bare Ag(111), ordered monolayer of the alkyne C8H6 (R-C≡CH → RCC* + ½ H2, R = phenyl), 3.97 molecules per nm², 2 per cell by rev-vdW-DF2 (remark: this kind of calculation missed its lab check; such changes were mostly too negative) → change in work function after coating (Δφ) -1.20 eV